DFT results

Within r²SCAN, RuOF2 [Cmmm] is found to have a maximum local magnetic moment of 0.58 μB, a saturation magnetization of 0.00 T and a min(E_non-FM) − EFM of -56 meV per magnetic atom.
Within r²SCAN, Hf5NbS8 [Pm] (remark: the magnetic order is undecided) is found to have a maximum local magnetic moment of 0.15 μB, a saturation magnetization of 0.01 T, a magnitude of the spin polarisation P at the Fermi energy of 20 % and a min(E_non-FM) − EFM of 4 meV per magnetic atom.
Within r²SCAN, MgCrZr2N4 [I-4m2] is found to have a maximum local magnetic moment of 2.65 μB, a saturation magnetization of 0.37 T, a magnitude of the spin polarisation P at the Fermi energy of 10 % and a min(E_non-FM) − EFM of 58 meV per magnetic atom.
Within r2SCAN+U+rVV10, Na2Cu(SO4)2 [C2/m] is found to have a maximum local magnetic moment of 0.71 μB, a saturation magnetization of 0.00 T and a min(E_non-FM) − EFM of -12 meV per magnetic atom.